Computed values

monoclinic Si4Ge3Sn in Cm (uniaxial [010] strain of +2.4%, laterally clamped) was studied in DFT-PBE (remark: doubtful: the gap is so narrow that the bands may be crossed or inverted), where its theoretical energy gap equals 0.12 eV. hexagonal VMoSe4 in P-6m2 (with the lattice vectors of NbMoSe4) was studied in DFT (LDA), where its density of states within about 0.2 eV of the Fermi energy equals 0.378 states/eV per atom, its DOS spin polarization near EF equals -29.27 % and its maximum local spin moment equals 0.687 Bohr magnetons. Within MACE-MPA-0 (machine-learned potential), Zr4IrCu3 in P4/mmm is found to have a volume of 17.6 Å^3/atom. rhombohedral Co2CuAl2 in R3m (with the lattice vectors of Ag2CuAl2) was studied in DFT-PBEsol, where its theoretical energy gap equals 0.00 eV. Within GFN1-xTB (tight binding), α-Si3N4 (under biaxial strain of -1.5% in the (11-20) plane, other dimensions fixed) is found to have a me* of 0.85 m_0. As measured, Si3N4 (amorphous) has an electron mass of 0.5 m_e (film, approximate value). Within DFT-PBEsol, orthorhombic SnSiO4 in Cmmm ((001)-plane biaxial strain: -1%) is found to have a hole effective mass mh* harmonically averaged over directions of 1.317 m_0, a strain energy per atom of 3.109 meV/atom and an average in-plane normal stress (+ tensile, − compressive) of -4.471 GPa. Within DFT-PBE, a sheet of In3GaSe4 (+2% biaxial strain in its plane) is found to have a theoretical energy gap of 1.33 eV. monoclinic CuAsCl4 in C2/m was studied in DFT (LDA), where its volume equals 21.1 Å^3/atom.